Computed values

compound  case  theory  remark  result
bilayer α-In$_2$Se$_3$ with oppositely polarized layers (tetrahedral sides inward) in AcBbA BcCaB registry  stacking read from the bottom up, capitals denote anions, electrostatically doped in a symmetric double-gate geometry, carrier temperature 300 K, ions clamped  DFT (LDA)  not checked against measurements  share of the carriers on layer 1 from the bottom with 3×10¹³ holes per cm² 0.48; share of the carriers on layer 2 from the bottom with 3×10¹³ holes per cm² 0.52; share of the carriers on layer 1 from the bottom with 1×10¹³ holes per cm² 0.46; share of the carriers on layer 2 from the bottom with 1×10¹³ holes per cm² 0.54; share of the carriers on layer 1 from the bottom with 0.3×10¹³ holes per cm² 0.41; share of the carriers on layer 2 from the bottom with 0.3×10¹³ holes per cm² 0.59
4 ML WSe$_2$ with layer sequence (AbA)(BcB)(CaC)(AbA)  stacking read from the bottom up, capitals denote anions, electrostatically doped in a symmetric double-gate geometry, carrier temperature 300 K, ions clamped  DFT (LDA)  not checked against measurements  share of the carriers on layer 1 from the bottom with 3×10¹³ holes per cm² 0.10; share of the carriers on layer 2 from the bottom with 3×10¹³ holes per cm² 0.27; share of the carriers on layer 3 from the bottom with 3×10¹³ holes per cm² 0.39; share of the carriers on layer 4 from the bottom with 3×10¹³ holes per cm² 0.25; share of the carriers on layer 1 from the bottom with 1×10¹³ holes per cm² 0.05; share of the carriers on layer 2 from the bottom with 1×10¹³ holes per cm² 0.25
3-layer stack of H-MoTe2 in AbA BcB AbA stacking  stacking read from the bottom up, capitals denote anions, electrostatically doped in a symmetric double-gate geometry, carrier temperature 300 K, ions clamped  rev-vdW-DF2 with spin-orbit coupling  not checked against measurements  share of the carriers on layer 1 from the bottom with 3×10¹³ holes per cm² 0.30; share of the carriers on layer 2 from the bottom with 3×10¹³ holes per cm² 0.41; share of the carriers on layer 3 from the bottom with 3×10¹³ holes per cm² 0.30; share of the carriers on layer 1 from the bottom with 1×10¹³ holes per cm² 0.20; share of the carriers on layer 2 from the bottom with 1×10¹³ holes per cm² 0.59; share of the carriers on layer 3 from the bottom with 1×10¹³ holes per cm² 0.20
polar AbA BcB configuration of parallel bilayer WS$_2$  stacking read from the bottom up, capitals denote anions, electrostatically doped in a symmetric double-gate geometry, carrier temperature 300 K, ions clamped  rev-vdW-DF2  not checked against measurements  share of the carriers on layer 1 from the bottom with 3×10¹³ holes per cm² 0.47; share of the carriers on layer 2 from the bottom with 3×10¹³ holes per cm² 0.53; share of the carriers on layer 1 from the bottom with 1×10¹³ holes per cm² 0.47; share of the carriers on layer 2 from the bottom with 1×10¹³ holes per cm² 0.53; share of the carriers on layer 1 from the bottom with 0.3×10¹³ holes per cm² 0.46; share of the carriers on layer 2 from the bottom with 0.3×10¹³ holes per cm² 0.54
AbBcBbA BcCaCcB-stacked bilayer WSi$_2$N$_4$ with parallel layer orientation  stacking read from the bottom up, capitals denote anions, electrostatically doped in a symmetric double-gate geometry, carrier temperature 300 K, ions clamped  rev-vdW-DF2  not checked against measurements  share of the carriers on layer 1 from the bottom with 3×10¹³ holes per cm² 0.60; share of the carriers on layer 2 from the bottom with 3×10¹³ holes per cm² 0.40; share of the carriers on layer 1 from the bottom with 1×10¹³ holes per cm² 0.74; share of the carriers on layer 2 from the bottom with 1×10¹³ holes per cm² 0.26; share of the carriers on layer 1 from the bottom with 0.3×10¹³ holes per cm² 0.87; share of the carriers on layer 2 from the bottom with 0.3×10¹³ holes per cm² 0.13
3-layer stack of InSe in AbbA CaaC AbbA stacking  stacking read from the bottom up, capitals denote anions, electrostatically doped in a symmetric double-gate geometry, carrier temperature 300 K, ions clamped  r2SCAN+rVV10  not checked against measurements  share of the carriers on layer 1 from the bottom with 3×10¹³ holes per cm² 0.28; share of the carriers on layer 2 from the bottom with 3×10¹³ holes per cm² 0.43; share of the carriers on layer 3 from the bottom with 3×10¹³ holes per cm² 0.28; share of the carriers on layer 1 from the bottom with 1×10¹³ holes per cm² 0.26; share of the carriers on layer 2 from the bottom with 1×10¹³ holes per cm² 0.47; share of the carriers on layer 3 from the bottom with 1×10¹³ holes per cm² 0.26
3-layer stack of BN in Ab Bc Ab stacking  stacking read from the bottom up, capitals denote anions, electrostatically doped in a symmetric double-gate geometry, carrier temperature 300 K, ions clamped  r2SCAN+rVV10  not checked against measurements  share of the carriers on layer 1 from the bottom with 3×10¹³ holes per cm² 0.46; share of the carriers on layer 2 from the bottom with 3×10¹³ holes per cm² 0.07; share of the carriers on layer 3 from the bottom with 3×10¹³ holes per cm² 0.46; share of the carriers on layer 1 from the bottom with 1×10¹³ holes per cm² 0.46; share of the carriers on layer 2 from the bottom with 1×10¹³ holes per cm² 0.08; share of the carriers on layer 3 from the bottom with 1×10¹³ holes per cm² 0.46
AbC/AcB structure of antiparallel (AP) bilayer ZrSe$_2$  stacking read from the bottom up, capitals denote anions, electrostatically doped in a symmetric double-gate geometry, carrier temperature 300 K, ions clamped  r2SCAN+rVV10  not checked against measurements  share of the carriers on layer 1 from the bottom with 3×10¹³ holes per cm² 0.55; share of the carriers on layer 2 from the bottom with 3×10¹³ holes per cm² 0.45; share of the carriers on layer 1 from the bottom with 1×10¹³ holes per cm² 0.62; share of the carriers on layer 2 from the bottom with 1×10¹³ holes per cm² 0.38; share of the carriers on layer 1 from the bottom with 0.3×10¹³ holes per cm² 0.70; share of the carriers on layer 2 from the bottom with 0.3×10¹³ holes per cm² 0.30
an antiparallel bilayer of WS2 on MoS2 in AbA CbC stacking  sites lettered from the bottom, anions in capitals, strained to a common lattice, doped by two symmetric gates, carriers at 300 K, atoms held fixed  r2SCAN+rVV10  not checked against measurements  share of the carriers on layer 1 from the bottom with 3×10¹³ holes per cm² 0.42; share of the carriers on layer 2 from the bottom with 3×10¹³ holes per cm² 0.58; share of the carriers on layer 1 from the bottom with 1×10¹³ holes per cm² 0.40; share of the carriers on layer 2 from the bottom with 1×10¹³ holes per cm² 0.60; share of the carriers on layer 1 from the bottom with 0.3×10¹³ holes per cm² 0.39; share of the carriers on layer 2 from the bottom with 0.3×10¹³ holes per cm² 0.61
AbA BcB AbA polytype of 3-layer MoS$_2$  stacking read from the bottom up, capitals denote anions, electrostatically doped in a symmetric double-gate geometry, carrier temperature 300 K, ions clamped  rev-vdW-DF2  not checked against measurements  share of the carriers on layer 1 from the bottom with 3×10¹³ holes per cm² 0.22; share of the carriers on layer 2 from the bottom with 3×10¹³ holes per cm² 0.55; share of the carriers on layer 3 from the bottom with 3×10¹³ holes per cm² 0.22; share of the carriers on layer 1 from the bottom with 1×10¹³ holes per cm² 0.20; share of the carriers on layer 2 from the bottom with 1×10¹³ holes per cm² 0.59; share of the carriers on layer 3 from the bottom with 1×10¹³ holes per cm² 0.20
AbA–BcB stacking of bilayer MoSSe with its Se-Mo-S sheets in Se-to-Se contact  stacking read from the bottom up, capitals denote anions, electrostatically doped in a symmetric double-gate geometry, carrier temperature 300 K, ions clamped  rev-vdW-DF2 with spin-orbit coupling  not checked against measurements  share of the carriers on layer 1 from the bottom with 3×10¹³ holes per cm² 0.46; share of the carriers on layer 2 from the bottom with 3×10¹³ holes per cm² 0.54; share of the carriers on layer 1 from the bottom with 1×10¹³ holes per cm² 0.45; share of the carriers on layer 2 from the bottom with 1×10¹³ holes per cm² 0.55; share of the carriers on layer 1 from the bottom with 0.3×10¹³ holes per cm² 0.44; share of the carriers on layer 2 from the bottom with 0.3×10¹³ holes per cm² 0.56
a 4-layer stack of MoSe2 in AbA BcB AbA BcB stacking  sites lettered from the bottom, anions in capitals, doped by two symmetric gates, carriers at 300 K, atoms held fixed  rev-vdW-DF2 with spin-orbit coupling  not checked against measurements  share of the carriers on layer 1 from the bottom with 3×10¹³ holes per cm² 0.17; share of the carriers on layer 2 from the bottom with 3×10¹³ holes per cm² 0.34; share of the carriers on layer 3 from the bottom with 3×10¹³ holes per cm² 0.28; share of the carriers on layer 4 from the bottom with 3×10¹³ holes per cm² 0.21; share of the carriers on layer 1 from the bottom with 1×10¹³ holes per cm² 0.12; share of the carriers on layer 2 from the bottom with 1×10¹³ holes per cm² 0.41